DFT results

lone Ta adatom on TiN(111) with O filling all the sites that the next N layer would occupy, unreacted with the surface by r2SCAN+rVV10 (remark: this method missed its lab check; an idealized termination) → energy required to remove the adatom from the surface to vacuum as a free atom 5.83 eV